DFT results

Ag2SiF7 (C2/c) was studied in r²SCAN+rVV10, where its shortest Si–F distance equals 1.66 angstrom and its shortest Ag–F distance equals 2.06 angstrom.

Within DFT-HSE06, NaLiHgTe2 (C2/m, monoclinic) is found to have a calculated band-gap energy of 1.27 eV.

Within r²SCAN+rVV10, C15H10Br2ClHgN3O (P-1, triclinic) is found to have a mean Cl Bader volume of 29.8 Å3.

PtCu3 (I4/mmm, tetragonal) was studied in DFT-r2SCAN, where its DOS at the Fermi level equals 0.31 per eV per atom.

Within r²SCAN+U, BaCuNiF7 (C2, monoclinic) is found to have a pressure coefficient of the band gap dE_g/dP of -19.6 meV/GPa, a calculated dE_g/d ln V of 1.36 eV, a calculated hydrostatic deformation potential of the lowest direct gap (dE/d ln V) of 1.38 eV, a logarithmic volume derivative of the magnetic moment of 0.03 and a hydrostatic bulk modulus of 69.5 GPa.

TiOCl3 (P21, monoclinic) was studied in r²SCAN+rVV10, where its formation enthalpy equals -1.98 eV per atom.

lanthanum cuprate (Cmce, orthorhombic) was studied in DFT-r2SCAN, where its electron effective mass mn* (density of states) equals 3.9 m_e, its CB effective density of states at room temperature equals 1.9e+20 per cm³, its ΔE to next CB (same spin) equals 0.00 eV, its mh equals 1.3 m_e, its hole DOS effective mass equals 4.0 m_e and its effective density of states in the valence band at room temperature equals 2e+20 per cm³.

Ba4ZnIn (P4/mmm, tetragonal) was studied in r²SCAN+rVV10, where its spontaneous magnetization equals 0.009 T and its spin polarization ratio at the Fermi level equals -5 %.